Formula; Functional; Shear modulus [GPa]; Young's modulus [GPa]
M'-type ErTaO4; DFT-r2SCAN; 79; 203